DFT results

r2SCAN+rVV10 predicts that a C atom (bonded to 3 H and Si; one of 3 alike) of intact adsorbed SiMe3(NMe2) on bare CoSi2(111), ending in a Si-Co-Si trilayer (coverage 0.91 per nm²) has a carbon–hydrogen bond length of 1.09 Å, a carbon–silicon bond length of 1.86 Å and a height along the surface normal, measured from the adsorbate-free slab's topmost heavy atom of 3.3 Å. r2SCAN+rVV10 predicts that a C atom (in a molecule with no bond to the surface; bonded to H, N and 2 C; one of 2 alike) of intact adsorbed SiH3(NiPr2) on a-SiO2 with OH coverage of 4.1 nm⁻² (coverage 0.69 per nm²) (remark: one small patch, and a learned potential made the glass; the surface is metastable, as it has a lower form; at best metastable, as a reacted form is lower) has a carbon–hydrogen bond length of 1.09 Å, a carbon–nitrogen bond length of 1.50 Å, a shortest C–C bond length of 1.52 Å, a largest bonded C–C distance of 1.53 Å and a height along the surface normal, measured from the adsorbate-free slab's topmost heavy atom of 0.8 Å. r2SCAN+rVV10 gives a C atom (bonded to H, O and 2 C; one of 4 alike) of intact adsorbed Ti(OiPr)4 on β-Si3N4 (0001) with surface densities of 6.0 nm⁻² for NH2 and 6.0 nm⁻² for NH (coverage 0.67 per nm²) a carbon–hydrogen bond length of 1.10 Å, a carbon–oxygen bond length of 1.42 Å, a d(C–C) of 1.52 Å and a height along the surface normal, measured from the adsorbate-free slab's topmost heavy atom of 3.3 Å. r2SCAN+rVV10 gives a C atom (bonded to H and 2 N) of intact adsorbed imidazole on Mo(110) slab with a p(2×1) array of O adatoms in threefold-coordinated hollows (½ monolayer) (coverage 0.89 per nm²) (remark: at best metastable, as a reacted form is lower) a carbon–hydrogen bond length of 1.08 Å, a carbon–nitrogen bond length of 1.34 Å and a height along the surface normal, measured from the adsorbate-free slab's topmost heavy atom of 1.6 Å. r2SCAN+rVV10 gives a C atom (in CH3; bonded to 3 H, and to Si of the surface) of reacted BMe3 (split into C2H6B (on Si) and CH3 (on Si)) on bare Si(100) in the p(2×2) buckled-dimer reconstruction (coverage 0.85 per nm²) (remark: other products may be lower) a carbon–hydrogen bond length of 1.09 Å, a bond length between adsorbate C and surface Si of 1.89 Å and a height along the surface normal, measured from the adsorbate-free slab's topmost heavy atom of 1.5 Å. r2SCAN+rVV10 predicts that a C atom (bonded to 3 H and C; 2.4 Å above the adsorbate-free surface's top heavy atom) of intact adsorbed C2H6 on O(2×2)/Ru(0001) surface with hcp-site O at 1/4 ML coverage (coverage 0.99 per nm²) has a carbon–hydrogen bond length of 1.09 Å and a d(C–C) of 1.52 Å. r2SCAN+rVV10 predicts that a C atom (bonded to H and 2 C, and to Ir of the surface) of intact adsorbed hexafluoroacetylacetone (enol) on (2×2)-O_fcc/Ir(111) at θ_O = 0.25 (coverage 0.98 per nm²) (remark: a bond of the surface opens) has a carbon–hydrogen bond length of 1.09 Å, a shortest C–C bond length of 1.47 Å, a largest bonded C–C distance of 1.55 Å, a bond length between adsorbate C and surface Ir of 2.15 Å and a height along the surface normal, measured from the adsorbate-free slab's topmost heavy atom of 0.9 Å. r2SCAN+rVV10 gives a C atom (in C13H17HfO; bonded to H, 2 C and Hf; C-C 1.45 to 1.46 Å, C-Hf 2.49 Å) of the adsorbed product of the step O-H* + Hf(MeCp)2Me(OMe) → O-Hf(MeCp)2(OMe)* + CH4 on hydroxylated α-Al2O3(0001) surface with 15.3 bridging OH groups per nm² (coverage 0.73 per nm²) (remark: the product may have lower forms) a carbon–hydrogen bond length of 1.09 Å and a height along the surface normal, measured from the adsorbate-free slab's topmost heavy atom of 2.7 Å. r2SCAN+rVV10 predicts that a surface C atom (bonded to H and 3 Si; level with the surface's top heavy atom; one of 12 alike) of hydrogen-terminated 4H-SiC(000-1) with a single C–H bond on every outermost C atom has a carbon–hydrogen bond length of 1.10 Å and a carbon–silicon bond length of 1.87 Å. r2SCAN+rVV10 predicts that a C atom (in C12H27HfO3; bonded to 3 H and C; one of 9 alike) of the adsorbed product of the step O-H* + Hf(OtBu)4 → O-Hf(OtBu)3* + tBuOH on hydroxyl-covered monoclinic HfO2(-111) with OH densities of 2.3 nm⁻² (terminal) and 2.3 nm⁻² (bridging) (coverage 0.76 per nm²) (remark: the product may have lower forms) has a carbon–hydrogen bond length of 1.09 Å, a d(C–C) of 1.53 Å and a height along the surface normal, measured from the adsorbate-free slab's topmost heavy atom of 4.0 Å.